Simulation summary

formula	symmetry	method	bulk modulus B_0 [GPa]
CrRh4	I4/m	DFT (r2SCAN)	236
BaCo(PO4)F	P212121	r²SCAN+U	77
Zr3NiCuAuAl3	P-6	DFT (r2SCAN)	142
BaWTeO5F2	P21/c	DFT (r2SCAN)	44